We ran rev-vdW-DF2 on the band of the antisymmetric N-C stretch of CH3 bonded to N (mixed with the rock of CH3 bonded to N; the lower in wavenumber of 2 such; one mode per cell) at the reacting site after the step Hf(NMe2)4 → Hf(NMe2)3* + NMe2* on unpassivated Ge(100) reconstructed into asymmetric dimers with p(2×2) periodicity (A_cell = 1.3 nm²) (remark: not checked against measurements; the product may have lower forms) and found that its infrared band strength per cell for out-of-plane polarisation is 1.1 km/mol.

We ran rev-vdW-DF2 on the band of the Si-O stretch of OH bonded to Si (mixed with the motion of the slab's own bonds; 4 modes per cell) at the reacting site before the step O-H* + SiH3(NiPr2) → O-SiH3* + HNiPr2 on SiO2 (amorphous, surface OH: 4.1 nm⁻²) (A_cell = 1.5 nm²) (remark: not checked against measurements; one small patch, and a learned potential made the glass) and found that its infrared band strength per cell for out-of-plane polarisation is 220 km/mol.

We ran rev-vdW-DF2 on the band of the scissor of NH2 bonded to Hf and Si (one mode per cell) at the reacting site after the step N-Hf(NH2)(NEtMe)2* + NH3 → N-Hf(NH2)2(NEtMe)* + HNEtMe (earlier: Hf(NEtMe)4 binds at N-H and loses NEtMe as HNEtMe, then NH3 replaces the grafted group's NEtMe with NH2, releasing HNEtMe) on β-Si3N4(0001) with 6.0 NH2 and 6.0 NH per nm² (1.5 nm² cell) (remark: not checked against measurements; the product may have lower forms) and found that its infrared band strength per cell for out-of-plane polarisation is 3.6 km/mol.

We ran rev-vdW-DF2 on the band of the bend of OH bonded to two Hf (the 2nd highest in wavenumber of 7 such; one mode per cell) at the reacting site after the step O-HfCl3* + H2O → O-HfCl2(OH)* + HCl (earlier: HfCl4 binds at O-H and loses Cl as HCl) on HfO2 (amorphous, surface OH: 6.7 nm⁻²) (A_cell = 1.2 nm²) (remark: not checked against measurements; one small patch, and a learned potential made the glass; the product may have lower forms) and found that its infrared band strength per cell for out-of-plane polarisation is 0.1 km/mol.

When the band of the C-C stretch of CH3 bonded to C (mixed with the rock of CH3 bonded to C; the 2nd highest in wavenumber of 3 such; one mode per cell) at the reacting site after the step SiH3(NiPr2) → SiH3* + NiPr2* on bare molybdenum (110) substrate (A_cell = 1.1 nm²) is calculated with DFT (PBEsol) (remark: not checked against measurements; the product may have lower forms), the infrared band strength per cell for out-of-plane polarisation is 0.0 km/mol.

When the band of the wag of CH2 bonded to C and Si (mixed with the rock of CH3 bonded to C; one mode per cell) at the reacting site after the step Si-H* + Si(nPr)Cl3 → Si-Si(nPr)Cl2* + HCl on H-saturated Si(100)-2×1 (two H per dimer, one on each Si) (A_cell = 1.2 nm²) is calculated with r2SCAN+rVV10 (remark: not checked against measurements; the product may have lower forms), the infrared band strength per cell for out-of-plane polarisation is 0.5 km/mol.

We ran DFT (PBEsol) on the band of the in-plane vibration of H bonded to three Ru (the lower in wavenumber of 2 such; one mode per cell) at the reacting site after the step Pt(MeCp)Me3 → C9H15Pt* + H* (Pt(MeCp)Me3 dissociates at a C-H bond of the ring's methyl) on Ru(0001), with a quarter layer of O in hcp hollows (2×2) (1.0 nm² cell) (remark: not checked against measurements; the product may have lower forms) and found that its infrared band strength per cell for out-of-plane polarisation is 0.0 km/mol.

When the band of the Al-N stretch of NH bonded to Al and Mo (mixed with the Mo-N stretch of NH bonded to Al and Mo; one mode per cell) at the reacting site after the step N-H* + MoO2Cl2 → N-MoO2Cl* + HCl on AlN(10-10), with one NH2 on each top Al and one H on each top N (0.9 nm² cell) is calculated with DFT (PBEsol) (remark: not checked against measurements; the product may have lower forms), the infrared band strength per cell for out-of-plane polarisation is 52 km/mol.

When the band of the antisymmetric C-H stretch of CH3 bonded to Si (6 modes per cell) at the reacting site after the step O-H* + SiMe3(NMe2) → O-SiMe3* + HNMe2 on TiN(111) with a full layer of O where the next N would be and H on 1/3 of those O (A_cell = 0.9 nm²) is calculated with r2SCAN+rVV10 (remark: not checked against measurements; an idealized termination; the product may have lower forms), the infrared band strength per cell for out-of-plane polarisation is 6.0 km/mol.

When the band of the twist of BH2 bonded to two Si (mixed with the wag of H bonded to B and Si; one mode per cell) at the reacting site after the step B2H6(g) → BH3* + BH3(g) (at the two atoms of one dimer (bare Si and bare Si)) on otherwise H-terminated Si0.25Ge0.75(001)-(2×1) (A_cell = 2.5 nm²) is calculated with rev-vdW-DF2 (remark: not checked against measurements; the product may have lower forms), the infrared band strength per cell for out-of-plane polarisation is 0.0 km/mol.

When the band of the symmetric C-H stretch of CH2 bonded to C and O (3 modes per cell) at the reacting site after the step O-H* + Si(OEt)4 → O-Si(OEt)3* + EtOH on InGaZnO4 (amorphous, surface OH: 6.9 nm⁻²) (A_cell = 1.2 nm²) is calculated with DFT (PBEsol) (remark: not checked against measurements; one small patch, and a learned potential made the glass; the product may have lower forms; rough, from few k-points), the in-plane IR intensity per cell (x + y) is 71 km/mol.

We ran rev-vdW-DF2 on the band of the Mo-Cl stretch of Cl bonded to Co and Mo (mixed with the symmetric Co-O stretch of O bonded to two Co and Mo; 2 modes per cell) at the reacting site after the step MoO2Cl2 → MoOCl2* + O* on bare cobalt (0001) substrate (A_cell = 0.8 nm²) (remark: not checked against measurements; the product may have lower forms) and found that its infrared band strength per cell for out-of-plane polarisation is 4.2 km/mol.

When the band of the bend of CH bonded to two C and Ir (mixed with the skeletal bend at CH bonded to two C and Ir; the 6th highest in wavenumber of 6 such; one mode per cell) at the reacting site after the step Pt(MeCp)Me3 → Pt(MeCp)Me2* + Me* on bare Ir(111) (1.0 nm² cell) is calculated with r2SCAN+rVV10 (remark: not checked against measurements; other bonds also changed, which the equation doesn't show; the product may have lower forms), the infrared band strength per cell for out-of-plane polarisation is 2.2 km/mol.

When the band of the wag of SH2 bonded to Zn (mixed with the rock of SH2 bonded to Zn; the higher in wavenumber of 2 such; one mode per cell) at the reacting site before the step S-H* + SiMe3(NMe2) → S-SiMe3* + HNMe2 on sphalerite-type ZnS(110) with a 2:1 mix of molecular and dissociated (SH + H) H2S, totaling one molecule per surface Zn (A_cell = 1.2 nm²) is calculated with DFT (PBEsol) (remark: not checked against measurements), the infrared band strength per cell for out-of-plane polarisation is 0.0 km/mol.

When the band of the torsion of OH bonded to Ti (the lower in wavenumber of 2 such; 2 modes per cell) on hydroxylated TiO2 (anatase) (001), terminal OH density 4.7/nm² (A_cell = 1.3 nm²) is calculated with r2SCAN+rVV10 (remark: not checked against measurements; the real surface's full reconstruction is left out), the infrared band strength per cell for out-of-plane polarisation is 80 km/mol.

We ran DFT (PBEsol) on the band of the bend of OH bonded to two Al (the highest in wavenumber of 3 such; one mode per cell) at the reacting site after the step O-H* + O-Hf(OH)3* → (O)2Hf(OH)2* + H2O (earlier: HfCl4 binds at O-H and loses Cl as HCl, then H2O replaces the grafted group's Cl with OH, releasing HCl (three times)) on hydroxylated alpha-Al2O3 (0001) carrying 15.3 × 10¹⁴ bridging OH/cm² (A_cell = 1.4 nm²) (remark: not checked against measurements; the product may have lower forms) and found that its infrared band strength per cell for out-of-plane polarisation is 19 km/mol.

We ran r2SCAN+rVV10 on the band of the O-H stretch of hydrogen-bonded OH bonded to two La (one mode per cell) at the reacting site before the step O-H* + HfCl4 → O-HfCl3* + HCl on hydroxylated hexagonal La2O3(0001) surface with 10.0 OH/nm² (A_cell = 1.2 nm²) (remark: not checked against measurements; one of several forms of this termination) and found that its infrared band strength per cell for out-of-plane polarisation is 5.0 km/mol.

When the band of the rock of CH3 bonded to N (the 3rd highest in wavenumber of 3 such; 2 modes per cell) at the reacting site after the step SiMe3(NMe2) → SiMe3* + NMe2* on pristine (010) face of beta-Ga2O3 (A_cell = 1.4 nm²) is calculated with DFT (PBEsol) (remark: not checked against measurements; the product may have lower forms), the infrared band strength per cell for out-of-plane polarisation is 0.1 km/mol.